First-principles data

Crystal, Symmetry, System, Functional, Result
rhombohedral ordered In0.25Ga0.75Te0.5Se0.5, "R3m, rhombohedral", -, rVV10, lowest ω_opt(Γ) (< 0 if imaginary) 19.53 cm⁻¹
trigonal Cd2MgS3, "P3m1, trigonal", -, PET-OMAD-S (machine-learned potential), lowest ω_opt(Γ) (< 0 if imaginary) 26.92 cm⁻¹
SrCaMgAsP, Cmc21, -, LDA, lowest ω_opt(Γ) (< 0 if imaginary) 81.20 cm⁻¹
rhombohedral Al6InN7, "R3m, rhombohedral", -, r²SCAN, lowest ω_opt(Γ) (< 0 if imaginary) 69.13 cm⁻¹; mean high-frequency relative permittivity 4.655; polarization-averaged long-wavelength refractive index 2.158
orthorhombic Co2Mo, "Cmcm, orthorhombic", 10 GPa, PBEsol, lowest ω_opt(Γ) (< 0 if imaginary) 134.6 cm⁻¹
Ta4SnC2P, P-6m2, -, HSEsol, lowest ω_opt(Γ) (< 0 if imaginary) 78.48 cm⁻¹
triclinic Al2BaSiSe6, "P1, triclinic", ε_biax = +2.4% in the (010) plane, PBEsol, lowest ω_opt(Γ) (< 0 if imaginary) 41.35 cm⁻¹
Na5BiF8, C2/m, on the lattice of Ag5BiF8, r²SCAN, lowest ω_opt(Γ) (< 0 if imaginary) -48.82 cm⁻¹; mean high-frequency relative permittivity 1.984; polarization-averaged long-wavelength refractive index 1.408